{"formula": "polar o-phase (Pca21) Hf₀.₅Zr₀.₅O₂ (001) layer between two grounded Si-terminated CoSi₂ (001) contacts", "case": "8 cation planes thick, ordered alloy, fluorite-type CoSi2 strained to fit the film, abrupt single-domain model, polarization counted from cubic fluorite, with 1 O added for each outermost cation at its top interface, polarized toward the top interface, at the interface that the polarization points toward", "xc": "r2SCAN+rVV10", "remark": "not checked against measurements; the electrode is strained by up to 5.1%; an electrode reconstructed", "Zr(film)–Si(electrode) contacts per unit interface area [per nm²]": 15.1, "minimum Zr(film)–Si(electrode) interatomic distance d_min [Å]": 3.30, "mean contact distance between the film's zirconium and the electrode's silicon atoms [Å]": 3.31}